Calculated properties

When the recoil ejection of AlCl from the surface of surface obtained by adding 12.6 Cl atoms per nm² to bare Al(100) (kick along the outward normal to the group fragment of 1 Al and 1 Cl as a whole with ligands that it shared with its neighbours, which has 4 Al-Al and 1 Cl-Al bonds to the surface and whose Al lies 3.74 Å below the highest atom, 1.27 nm² cell at 0 K, one trajectory after a recoil of 5.922 eV) is calculated with r2SCAN molecular dynamics, the rise of the fragment of 1 Al and 1 Cl (at 113.7 fs) is 3.51 Å, the rise of the fragment of 1 Al and 1 Cl (at 135.8 fs) is 4.00 Å, the rise of the fragment of 1 Al and 1 Cl (at 161.96 fs) is 4.50 Å, the rise of the fragment of 1 Al and 1 Cl (at 200.39 fs) is 5.04 Å and the rise of the fragment of 1 Al and 1 Cl (at 247.09 fs) is 5.52 Å.